Q: What does r²SCAN+rVV10 give for one H2 molecule in Si$_{30}$C$_{10}$O$_{55}$H$_{30}$ model of organosilicate glass (SiCOH) with a methyl-to-silicon ratio of 1:3 (remark: not checked against measurements; the glass is a bond-switching model)?
A: The median over 5 cells of the minimum solution energy (relative to the free gas, negative if bound) is -0.11 eV and the median solution energy over 5 cells with zero-point correction (most favourable site in each, relative to the free gas, negative if bound) is -0.06 eV.

Q: What does transition-state theory on r²SCAN+rVV10 give for the reaction [C4H7O]* + Hf(NMe2)4 → NMe2* + [C4H7O]Hf(NMe2)3* (Hf(NMe2)4 = tetrakis(dimethylamido)hafnium) at a full inhibitor layer of butanal (bound by butanal → C4H7O* + ½ H2; 5.6 per nm²), less one molecule per cell, on pristine TiN(100) (1.78 nm² cell, gas at 10 Pa) (remark: not checked against measurements; an unconfirmed saddle; the product can fall back, so it assumes a further step that takes 1 s; with estimated vibrations)?
A: The log10 of the net turnover frequency in s⁻¹ at 150 °C, neglecting competing reactions is -26.3, the log10 of the net turnover frequency in s⁻¹ at 250 °C, neglecting competing reactions is -25.4 and the log10 of the net turnover frequency in s⁻¹ at 350 °C, neglecting competing reactions is -24.7.

Task: estimate the r²SCAN+rVV10 result for Y-doped wurtzite Al$_{0.83}$Sc$_{0.17}$N with Y on 12.5% of cation sites (stress-free, one quasi-random Al34Sc8Y6N48 cell, single domain) (remark: this method missed its lab check).
Answer: piezoelectric strain constant d$_{33}$ 17.2 pm/V, piezoelectric strain constant d$_{31}$ -6.7 pm/V, piezoelectric strain constant d$_{15}$ -3.3 pm/V and film piezoelectric modulus d33,f under substrate clamping, along c 9.88 pm/V

Task: estimate the optB88-vdW//r²SCAN+rVV10 result for the reaction Ru(C6H6)(chd) → Ru(C6H6)* + chd (Ru(C6H6)(chd) = (benzene)(1,3-cyclohexadiene)ruthenium) on amorphous Si$_3$N$_4$ with 4.3×10¹⁴ cm⁻² NH$_2$ and 4.3×10¹⁴ cm⁻² NH (1.16 nm² cell) (remark: not checked against measurements; its edge-sharing tetrahedra may be unusually reactive; one patch of a glass that a learned potential made; the slab has a lower form).
Answer: reaction energy between isolated reactants and isolated products 1.55 eV

Q: What does rev-vdW-DF2 give for the dissociation step *CHCNC → *CHC + *CN on the (110) facet of IrAl terminated by both Al and Ir?
A: The breaking N-C bond distance at the TS is 1.94 Å, the rigid-slab imaginary frequency at the first-order saddle point, given as a positive number is 365 cm⁻¹, the net adsorbate charge at the transition state from Bader analysis is -1.28 e and the zero-point vibrational energy correction to the forward reaction barrier is -0.05 eV.

Q: What does CCSD(T)//ωB97X-D3(BJ) give for the gas-phase dissociative ionization e⁻ + TaMeCl3 → TaCl3⁺ + CH3 + 2 e⁻ (remark: not checked against measurements)?
A: The thermochemical threshold E$_{th}$(0 K) is 10.35 eV.

Q: What does HSE06 (partly with r²SCAN force constants) + T-matrix and Boltzmann transport give for As on the O site in wurtzite beryllium monoxide (P6$_3$mc) (charge -1, no free-carrier scattering, 1e20 defects/cm³) (remark: the same calculation in r2SCAN missed its lab check on dopants that give free carriers; the defect's scattering is probably a little low; the change in the bonds probably reaches beyond the atoms calculated)?
A: The average phonon-defect scattering rate at 3 THz due to force-constant changes only is 0.90 ns⁻¹, the average phonon-defect scattering rate at 4 THz due to force-constant changes only is 3.2 ns⁻¹, the average phonon-defect scattering rate at 6 THz due to force-constant changes only is 23 ns⁻¹, the average phonon-defect scattering rate at 8 THz due to force-constant changes only is 110 ns⁻¹, the average phonon-defect scattering rate at 12 THz due to force-constant changes only is 140 ns⁻¹ and the average phonon-defect scattering rate at 16 THz due to force-constant changes only is 120 ns⁻¹.

Task: estimate the DFT-r2SCAN result for a complex of a substitutional Pd impurity and H at an interstitial site in elemental silicon (Si) (charge -1) (remark: such values missed their lab check; the ground state's spin is unsure; one k-point can split like atoms by about 0.3 eV; the frozen core may make Si's shifts 10 to 20% too large).
Answer: initial-state ΔE$_B$(Si 2p), defective minus perfect crystal, for a single atom 3.5 Å from the defect centre (lower signed value of 2 site types there) -0.34 eV, initial-state Si 2p core-level shift (CLS, binding-energy scale) from pristine bulk for one atom in the shell 3.5 Å from the defect center, higher in value of the shell's 2 site classes -0.19 eV, Si 2p initial-state CLS (binding-energy scale, perfect-crystal reference) of one atom at a distance of 3.6 Å from the defect centre -0.23 eV, Si 2p initial-state CLS (binding-energy scale, perfect-crystal reference) of one atom at a distance of 3.8 Å from the defect centre -0.23 eV, initial-state ΔE$_B$(Si 2p), defective minus perfect crystal, for a single atom 4.0 Å from the defect centre (lower signed value of 2 site types there) -0.46 eV and initial-state Si 2p core-level shift (CLS, binding-energy scale) from pristine bulk for one atom in the shell 4.0 Å from the defect center, higher in value of the shell's 2 site classes -0.25 eV

Q: What does rev-vdW-DF2 on r²SCAN+rVV10 geometries give for the reaction Si-H + HF → Si-F + H2 of one molecule with one Si-H bond in hydrogenated amorphous silicon carbonitride (SiCN:H) with 39% H (modelled as Si36N22C28H54) (at one 1.5 Å bond picked for a low product, with the attacked Si bonded to 1 H, 2 N and 1 C, and the leaving H to 1 Si) (remark: not checked against measurements; the glass is a bond-switching model)?
A: The reactant complex energy with respect to the isolated molecule and the empty glass is -0.38 eV.

Q: What does DFT-r2SCAN give for an O atom (bonded to 3 Ga; 3.56 Å from the defect) at an O vacancy holding one H (charge +1; as H on metal; the missing O was bonded to 3 Ga; nearest metals Ga at 1.7 Å, Ga at 1.8 Å, Ga at 2.4 Å, Ga at 3.0 Å and Ga at 3.1 Å) in Ga$_2$O$_3$ in the amorphous state (remark: not checked against measurements; a learned potential made the glass; includes a lasting rearrangement of the glass; without the cell's charged background, about 0.2 eV higher per unit of positive charge; with the core hole its sign may differ)?
A: The O 1s BE shift (initial state only) vs. mean O BE of the defect-free film is 0.36 eV and the O 1s binding energy shift without final-state effects, relative to the same atom in the absence of the defect is 0.13 eV.

Task: estimate the r²SCAN+rVV10 result for yttrium- and scandium-doped Pca2_1 Hf$_{0.5}$Zr$_{0.5}$O$_2$ with the two dopants on 3.12% and 3.12% of the cation sites respectively and 1.56% of the O sites vacant for charge compensation (stress-free, one quasi-random Hf15Zr15YScO63 cell) (remark: not checked against measurements).
Answer: polycrystalline bulk modulus in the Hill approximation 217 GPa and isotropic aggregate shear modulus, (G$_V$ + G$_R$)/2 107 GPa

Task: estimate the ωB97M(2) with measured sublimation enthalpies result for the reaction Ru(tmm)(CO)3(g) + 3 H2(g) → Ru(s) + C2H4(g) + 3 CO(g) + 2 CH4(g) (tmm: trimethylenemethane) (remark: the same calculation in ωB97M-V missed its lab check).
Answer: ΔH(298 K) of reaction -0.07 eV